A substitutional beryllium impurity at the carbon site (BeC) in 4H-SiC (space group P63mc, No. 186) (4H polytype, charge +1, spin 3/2, on the quasi-cubic site of C, about C3v symmetry, nucleus: Si with 4 C at 1.87 to 1.89 Å, 4.79 Å from the atom with the most spin, mean of 6 alike) was studied in r2SCAN on HSE06 geometries (remark: this charge is never the stable one), where its site spin magnetisation (Voronoi-cell integration) equals 0.013 electrons.

A tungsten–silicon defect pair (WHf–SiHf) in monoclinic HfO2 (charge +1, spin 1/2, about C1 symmetry, nucleus: Hf with 7 O at 2.07 to 2.24 Å, 3.47 Å from the atom with the most spin) was studied in DD-PBE0 on HSE06 geometries, where its site spin magnetisation (Voronoi-cell integration) equals 0.004 electrons.